Computed values

Bi4In2S9 (P-3c1, No. 165) / r2SCAN+rVV10 / heat of formation -0.50 eV per atom